r2SCAN meta-GGA run on hexagonal Hf₂Ta₂AlC₃ (P6₃/mmc) finished: Vzz at the Hf nucleus = 1.74 ×10²¹ V/m², Hf quadrupolar asymmetry parameter ηQ = 0.00, modulus of the hafnium nuclear quadrupole coupling e²Qq/h = 142 MHz, highest-frequency Hf NQR line = 30.4 MHz, Vzz at the Ta nucleus = 8.53 ×10²¹ V/m², Ta quadrupolar asymmetry parameter ηQ = 0.00